DFT results

compound & symmetry & method & B K-edge linear dichroism [Mb] \\
\hline
BF$_{3}$ & R$\bar{3}$c & BSE on r2SCAN & 34.90 \\
Mg$_{3}$SiB$_{2}$O$_{12}$C$_{2}$ & R$\bar{3}$ & BSE on r2SCAN & 29.50 \\